First-principles data

compound & case & functional & remark & harmonic ¹⁴N → ¹⁵N isotope shift for the defect N atom [cm-1] & isotopic shift Δν in the harmonic approximation (³⁰Si relative to ²⁸Si at a site 1.73 Å from the N of the defect) [cm-1] \\
\hline
Si (elemental silicon) & Ge$_\text{Si}$–N$_\text{i}$ complex, charge 0, Cs symmetry, local vibrational mode: the highest of 3 found about its light atoms & DFT (r2SCAN) & further local modes may be missing & -22.9 & -3.7 \\